Simulation summary

Crystal  Symmetry  Case  Theory  Result
orthorhombic MgRb2CsBr5  #71  (100) plane strained biaxially by +1.5%  PBEsol  lowest q = 0 optical phonon frequency ν_opt (minus sign if imaginary) 33.18 cm⁻¹; average ε_∞ 2.852; directionally averaged long-wavelength refractive index 1.689
FeB  P-6m2  +1.5% biaxial strain in the (11-20) plane  HSE06  lowest q = 0 optical phonon frequency ν_opt (minus sign if imaginary) 538.2 cm⁻¹
cubic strontium lutetium oxide (SrLu2O4)  #227  -  PBEsol  lowest q = 0 optical phonon frequency ν_opt (minus sign if imaginary) 78.20 cm⁻¹; average ε_∞ 3.938; directionally averaged long-wavelength refractive index 1.984; birefringence (n_e − n_o) 0.000
MgZn4Se3Te2  R3m  +1% biaxial strain in the (0001) plane  PBEsol  lowest q = 0 optical phonon frequency ν_opt (minus sign if imaginary) 26.32 cm⁻¹